First-principles data

gallium zinc oxide (amorphous, 5 Ga per 1 Zn), O atom (neighbours Ga at 1.88 Å (which has 4 O), Ga at 1.92 Å (3 O), Ga at 1.92 Å (5 O); 2.74 Å from the defect) at an O vacancy (charge +1; the missing O was bonded to 2 Ga and 1 Zn; nearest metals Ga at 1.6 Å, Zn at 2.0 Å, Ga at 2.5 Å, Ga at 2.8 Å and Ga at 3.2 Å)
functional: r2SCAN
remark: a learned potential made the glass; this form is never the stable one in HSE06
s-orbital spin population in the atom's PAW sphere: 0.008 electrons
p contribution to the atom's net spin in its projector augmented-wave (PAW) sphere: 0.051 electrons

amorphous In-Ga-Zn oxide (In:Ga:Zn = 3:1:2), In atom (neighbours O at 2.09, 2.09, 2.10 and 2.19 Å; nearest metal In at 2.98 Å; 2.17 Å from the defect) at an O vacancy (charge +1; the missing O was bonded to 3 In and 1 Ga; nearest metals In at 2.0 Å, In at 2.2 Å, In at 2.3 Å, Ga at 2.9 Å and Zn at 3.2 Å)
functional: LAK on r²SCAN geometries
remark: a learned potential made the glass; this form is never the stable one in HSE06
s-orbital spin population in the atom's PAW sphere: 0.034 electrons
p contribution to the atom's net spin in its projector augmented-wave (PAW) sphere: 0.046 electrons
d-projected spin population within the atomic PAW sphere: 0.013 electrons

amorphous oxide with a metal composition of In:Ga:Zn = 1:3:2, Ga atom (neighbours O at 1.81, 1.83 and 1.84 Å; nearest metal Ga at 2.77 Å; 1.84 Å from the defect) with the most spin in its sphere at an O vacancy (charge +1; the missing O was bonded to 1 In and 2 Ga; nearest metals Ga at 1.8 Å, Ga at 1.8 Å, In at 2.5 Å, Ga at 3.0 Å and Zn at 3.2 Å)
functional: HSE06 on r²SCAN geometries
remark: a learned potential made the glass; this form is never the stable one in HSE06
s-orbital spin population in the atom's PAW sphere: 0.053 electrons
p contribution to the atom's net spin in its projector augmented-wave (PAW) sphere: 0.095 electrons
d-projected spin population within the atomic PAW sphere: 0.018 electrons

InGaZnO4 in the amorphous state, Zn atom (neighbours O at 1.91, 1.95, 2.01 and 2.12 Å; nearest metal Ga at 3.06 Å; 6.27 Å from the defect) at an O vacancy (charge +1; the missing O was bonded to 2 Ga and 1 Zn; nearest metals Ga at 1.1 Å, Zn at 2.1 Å, Ga at 2.8 Å, Ga at 3.0 Å and Ga at 3.2 Å)
functional: LAK on r²SCAN geometries
remark: a learned potential made the glass; this form is never the stable one in HSE06
s-orbital spin population in the atom's PAW sphere: 0.002 electrons
p contribution to the atom's net spin in its projector augmented-wave (PAW) sphere: 0.002 electrons
d-projected spin population within the atomic PAW sphere: 0.001 electrons

gallium zinc oxide (amorphous, 2 Ga per 1 Zn), O atom (neighbours Ga at 1.91 Å (which has 3 O), Ga at 1.92 Å (4 O), Ga at 1.92 Å (4 O), Zn at 2.36 Å (4 O); 3.17 Å from the defect) at an O vacancy (charge +1; the missing O was bonded to 2 Ga and 1 Zn; nearest metals Zn at 1.6 Å, Ga at 1.7 Å, Ga at 2.7 Å, Ga at 3.2 Å and Ga at 3.5 Å)
functional: r2SCAN
remark: a learned potential made the glass; this form is never the stable one in HSE06
s-orbital spin population in the atom's PAW sphere: 0.004 electrons
p contribution to the atom's net spin in its projector augmented-wave (PAW) sphere: 0.058 electrons

gallium zinc oxide (amorphous, 1 Ga per 1 Zn), O atom (neighbours Ga at 1.85 Å (which has 4 O), Ga at 1.86 Å (4 O), Ga at 1.88 Å (4 O); H at 2.22 Å; 2.22 Å from the defect) at interstitial H (charge 0; as H on metal; nearest metals Zn at 1.8 Å, Ga at 2.6 Å, Ga at 2.7 Å, Ga at 2.8 Å and Ga at 2.9 Å)
functional: r2SCAN
remark: a learned potential made the glass; this form is never the stable one in HSE06
s-orbital spin population in the atom's PAW sphere: 0.004 electrons
p contribution to the atom's net spin in its projector augmented-wave (PAW) sphere: 0.057 electrons

amorphous In-Ga oxide (In:Ga = 2:1), In atom (neighbours O at 2.06, 2.12, 2.16, 2.19 and 2.20 Å; nearest metal Ga at 2.90 Å; 4.35 Å from the defect) at an O vacancy (charge +1; the missing O was bonded to 2 In and 1 Ga; nearest metals Ga at 1.8 Å, In at 2.2 Å, In at 2.6 Å, In at 3.2 Å and In at 3.4 Å)
functional: LAK on r²SCAN geometries
remark: a learned potential made the glass; it may ionize in a larger cell; this form is never the stable one in HSE06
s-orbital spin population in the atom's PAW sphere: 0.004 electrons
p contribution to the atom's net spin in its projector augmented-wave (PAW) sphere: 0.003 electrons
d-projected spin population within the atomic PAW sphere: 0.000 electrons

amorphous oxide with a metal composition of In:Ga:Zn = 2:1:2, In atom (neighbours O at 2.06, 2.07, 2.09, 2.21 and 2.31 Å; nearest metal Zn at 2.92 Å; 5.73 Å from the defect) at an O vacancy holding one H (charge 0; as H on metal; the missing O was bonded to 1 In, 1 Ga and 1 Zn; nearest metals Ga at 1.8 Å, Zn at 1.9 Å, In at 2.7 Å, Zn at 3.0 Å and Zn at 3.3 Å)
functional: LAK on r²SCAN geometries
remark: a learned potential made the glass; it may ionize in a larger cell; this form is never the stable one in HSE06
s-orbital spin population in the atom's PAW sphere: 0.004 electrons
p contribution to the atom's net spin in its projector augmented-wave (PAW) sphere: 0.002 electrons
d-projected spin population within the atomic PAW sphere: 0.002 electrons

indium zinc oxide (amorphous, 1 In per 1 Zn), O atom (neighbours Zn at 1.94 Å (which has 4 O), Zn at 1.96 Å (4 O), Zn at 2.04 Å (4 O), Zn at 2.05 Å (4 O); H at 2.23 Å; 2.23 Å from the defect) at interstitial H (charge 0; as H on metal; nearest metals Zn at 1.7 Å, In at 2.1 Å, Zn at 2.4 Å, Zn at 2.9 Å and In at 3.0 Å)
functional: r2SCAN
remark: a learned potential made the glass; the structure isn't a minimum in HSE06; this form is never the stable one in HSE06
s-orbital spin population in the atom's PAW sphere: 0.006 electrons
p contribution to the atom's net spin in its projector augmented-wave (PAW) sphere: 0.117 electrons

gallium zinc oxide (amorphous, 1 Ga per 5 Zn), Ga atom (neighbours O at 1.85, 1.85 and 1.89 Å; nearest metal Zn at 2.61 Å; 2.51 Å from the defect) with the most spin in its sphere at an O vacancy holding one H (charge 0; as H on metal; the missing O was bonded to 2 Ga and 1 Zn; nearest metals Ga at 1.9 Å, Ga at 2.0 Å, Ga at 2.5 Å, Zn at 2.5 Å and Zn at 3.1 Å)
functional: LAK on r²SCAN geometries
remark: a learned potential made the glass; this form is never the stable one in HSE06
s-orbital spin population in the atom's PAW sphere: 0.099 electrons
p contribution to the atom's net spin in its projector augmented-wave (PAW) sphere: 0.114 electrons
d-projected spin population within the atomic PAW sphere: 0.004 electrons

amorphous In-Ga-Zn oxide (In:Ga:Zn = 2:1:1), H atom (neighbours Zn at 1.69 Å (which has 4 O), In at 2.07 Å (5 O); nearest O at 2.32 and 2.45 Å) at interstitial H (charge 0; as H on metal; nearest metals Zn at 1.7 Å, In at 2.1 Å, Zn at 2.6 Å, In at 2.8 Å and In at 3.0 Å)
functional: LAK on r²SCAN geometries
remark: a learned potential made the glass; the structure isn't a minimum in HSE06; this form is never the stable one in HSE06
s-orbital spin population in the atom's PAW sphere: 0.141 electrons

amorphous oxide with a metal composition of In:Ga:Zn = 3:1:1, Ga atom (neighbours O at 1.87, 1.91 and 1.96 Å; nearest metal Ga at 2.89 Å; 1.64 Å from the defect) with the most spin in its sphere at an O vacancy holding one H (charge 0; as H on metal; the missing O was bonded to 3 In and 1 Ga; nearest metals Ga at 1.6 Å, In at 2.3 Å, In at 2.5 Å, In at 3.6 Å and Ga at 3.8 Å)
functional: LAK on r²SCAN geometries
remark: a learned potential made the glass; it may ionize in a larger cell; this form is never the stable one in HSE06
s-orbital spin population in the atom's PAW sphere: 0.180 electrons
p contribution to the atom's net spin in its projector augmented-wave (PAW) sphere: 0.090 electrons
d-projected spin population within the atomic PAW sphere: 0.005 electrons

indium gallium oxide (amorphous, 1 In per 2 Ga), In atom (neighbours O at 2.06, 2.10, 2.18, 2.23, 2.32 and 2.33 Å; nearest metal Ga at 2.98 Å; 5.95 Å from the defect) at an O vacancy (charge +1; the missing O was bonded to 4 Ga; nearest metals Ga at 1.9 Å, Ga at 2.3 Å, Ga at 2.3 Å, Ga at 2.4 Å and Ga at 3.2 Å)
functional: r2SCAN
remark: a learned potential made the glass; this form is never the stable one in HSE06
s-orbital spin population in the atom's PAW sphere: 0.001 electrons
p contribution to the atom's net spin in its projector augmented-wave (PAW) sphere: 0.002 electrons
d-projected spin population within the atomic PAW sphere: 0.001 electrons

amorphous oxide with a metal composition of In:Ga:Zn = 1:2:1, O atom (neighbours Ga at 1.87 Å (which has 4 O), Ga at 2.03 Å (6 O), Zn at 2.11 Å (4 O), In at 2.28 Å (4 O); 4.24 Å from the defect) at an O vacancy holding one H (charge 0; as H on metal; the missing O was bonded to 1 In and 2 Ga; nearest metals Ga at 1.9 Å, In at 2.6 Å, Ga at 2.7 Å, In at 3.0 Å and In at 3.6 Å)
functional: HSE06 on r²SCAN geometries
remark: a learned potential made the glass; this form is never the stable one in HSE06
s-orbital spin population in the atom's PAW sphere: 0.007 electrons
p contribution to the atom's net spin in its projector augmented-wave (PAW) sphere: 0.063 electrons

amorphous In-Ga-Zn oxide (In:Ga:Zn = 1:3:6), Zn atom (neighbours O at 1.88, 1.93 and 2.04 Å; H at 1.74 Å; nearest metal Zn at 2.96 Å; 1.74 Å from the defect) at interstitial H (charge 0; as H on metal; nearest metals Zn at 1.7 Å, Zn at 1.7 Å, Ga at 2.8 Å, Zn at 2.8 Å and Zn at 3.1 Å)
functional: HSE06 on r²SCAN geometries
remark: a learned potential made the glass; the structure isn't a minimum in HSE06; this form is never the stable one in HSE06
s-orbital spin population in the atom's PAW sphere: -0.016 electrons
p contribution to the atom's net spin in its projector augmented-wave (PAW) sphere: 0.010 electrons
d-projected spin population within the atomic PAW sphere: 0.071 electrons

amorphous oxide with a metal composition of In:Ga:Zn = 5:1:6, O atom (neighbours Ga at 1.87 Å (which has 3 O), In at 2.23 Å (5 O), In at 2.29 Å (6 O), In at 2.32 Å (6 O); 2.68 Å from the defect) at an O vacancy (charge +1; the missing O was bonded to 2 In, 1 Ga and 1 Zn; nearest metals Ga at 1.8 Å, In at 2.0 Å, Zn at 2.4 Å, In at 2.7 Å and In at 3.6 Å)
functional: HSE06 on r²SCAN geometries
remark: a learned potential made the glass; this form is never the stable one in HSE06
s-orbital spin population in the atom's PAW sphere: 0.005 electrons
p contribution to the atom's net spin in its projector augmented-wave (PAW) sphere: 0.066 electrons

amorphous oxide with a metal composition of In:Ga:Zn = 1:1:2, Zn atom (neighbours O at 1.83, 1.93 and 2.02 Å; nearest metal Zn at 2.65 Å; 6.43 Å from the defect) at an O vacancy holding one H (charge 0; as H on metal; the missing O was bonded to 1 In, 1 Ga and 2 Zn; nearest metals Zn at 1.9 Å, Ga at 2.0 Å, In at 2.1 Å, Zn at 2.3 Å and Zn at 3.4 Å)
functional: LAK on r²SCAN geometries
remark: a learned potential made the glass; it may ionize in a larger cell; this form is never the stable one in HSE06
s-orbital spin population in the atom's PAW sphere: 0.003 electrons
p contribution to the atom's net spin in its projector augmented-wave (PAW) sphere: 0.007 electrons
d-projected spin population within the atomic PAW sphere: 0.011 electrons

amorphous oxide with a metal composition of In:Ga:Zn = 2:3:1, O atom (neighbours Ga at 1.89 Å (which has 4 O), In at 2.22 Å (4 O), In at 2.27 Å (5 O), In at 2.41 Å (5 O); 3.0 Å from the defect) at an O vacancy (charge +1; the missing O was bonded to 3 In; nearest metals In at 2.0 Å, In at 2.1 Å, In at 2.5 Å, Zn at 3.4 Å and Ga at 3.5 Å)
functional: HSE06 on r²SCAN geometries
remark: a learned potential made the glass; this form is never the stable one in HSE06
s-orbital spin population in the atom's PAW sphere: 0.012 electrons
p contribution to the atom's net spin in its projector augmented-wave (PAW) sphere: 0.069 electrons

amorphous oxide with a metal composition of In:Ga:Zn = 4:1:1, O atom (neighbours Zn at 2.00 Å (which has 4 O), In at 2.12 Å (4 O), In at 2.16 Å (5 O), In at 2.32 Å (5 O); 3.01 Å from the defect) at an O vacancy (charge +1; the missing O was bonded to 3 In and 1 Zn; nearest metals In at 2.2 Å, In at 2.3 Å, Zn at 2.6 Å, In at 2.6 Å and Ga at 3.3 Å)
functional: r2SCAN
remark: a learned potential made the glass; it may ionize in a larger cell; this form is never the stable one in HSE06
s-orbital spin population in the atom's PAW sphere: 0.011 electrons
p contribution to the atom's net spin in its projector augmented-wave (PAW) sphere: 0.046 electrons

Ga2O3 in the amorphous state, Ga atom (neighbours O at 1.82, 1.91 and 1.92 Å; nearest metal Ga at 2.84 Å; 2.06 Å from the defect) with the most spin in its sphere at interstitial H (charge 0; as a hydroxyl; nearest metals Ga at 2.1 Å, Ga at 2.4 Å, Ga at 2.6 Å, Ga at 2.9 Å and Ga at 3.4 Å)
functional: HSE06 on r²SCAN geometries
remark: a learned potential made the glass; this form is never the stable one in HSE06
s-orbital spin population in the atom's PAW sphere: 0.150 electrons
p contribution to the atom's net spin in its projector augmented-wave (PAW) sphere: 0.131 electrons
d-projected spin population within the atomic PAW sphere: 0.018 electrons

amorphous oxide with a metal composition of In:Ga:Zn = 1:1:4, O atom (neighbours Ga at 1.85 Å (which has 3 O), Zn at 1.92 Å (4 O), In at 2.14 Å (6 O); 3.21 Å from the defect) at an O vacancy (charge +1; the missing O was bonded to 1 Ga and 2 Zn; nearest metals Zn at 1.8 Å, Ga at 1.9 Å, Zn at 2.3 Å, Zn at 3.5 Å and Zn at 3.6 Å)
functional: HSE06 on r²SCAN geometries
remark: a learned potential made the glass; this form is never the stable one in HSE06
s-orbital spin population in the atom's PAW sphere: 0.003 electrons
p contribution to the atom's net spin in its projector augmented-wave (PAW) sphere: 0.051 electrons

indium gallium oxide (amorphous, 3 In per 1 Ga), O atom (neighbours In at 2.12 Å (which has 5 O), In at 2.21 Å (5 O), In at 2.34 Å (5 O), In at 2.36 Å (6 O); 3.26 Å from the defect) at an O vacancy (charge +1; the missing O was bonded to 1 In and 2 Ga; nearest metals Ga at 1.7 Å, In at 2.1 Å, Ga at 2.4 Å, Ga at 2.7 Å and Ga at 3.5 Å)
functional: r2SCAN
remark: a learned potential made the glass; this form is never the stable one in HSE06
s-orbital spin population in the atom's PAW sphere: 0.005 electrons
p contribution to the atom's net spin in its projector augmented-wave (PAW) sphere: 0.049 electrons

indium zinc oxide (amorphous, 1 In per 5 Zn), Zn atom (neighbours O at 1.86, 1.91, 1.98 and 2.09 Å; H at 1.81 Å; nearest metal In at 2.90 Å; 1.81 Å from the defect) at interstitial H (charge 0; as H on metal; nearest metals Zn at 1.8 Å, In at 2.0 Å, Zn at 2.8 Å, Zn at 2.9 Å and Zn at 3.0 Å)
functional: r2SCAN
remark: a learned potential made the glass; the structure isn't a minimum in HSE06; this form is never the stable one in HSE06
s-orbital spin population in the atom's PAW sphere: -0.012 electrons
p contribution to the atom's net spin in its projector augmented-wave (PAW) sphere: -0.007 electrons
d-projected spin population within the atomic PAW sphere: 0.073 electrons

gallium zinc oxide (amorphous, 1 Ga per 2 Zn), Zn atom (neighbours O at 1.92, 1.95, 2.04 and 2.10 Å; nearest metal Zn at 2.86 Å; 4.84 Å from the defect) at an O vacancy (charge +1; the missing O was bonded to 1 Ga and 2 Zn; nearest metals Zn at 1.6 Å, Ga at 1.8 Å, Zn at 2.4 Å, Ga at 3.2 Å and Zn at 3.4 Å)
functional: LAK on r²SCAN geometries
remark: a learned potential made the glass; this form is never the stable one in HSE06
s-orbital spin population in the atom's PAW sphere: 0.001 electrons
p contribution to the atom's net spin in its projector augmented-wave (PAW) sphere: 0.003 electrons
d-projected spin population within the atomic PAW sphere: 0.003 electrons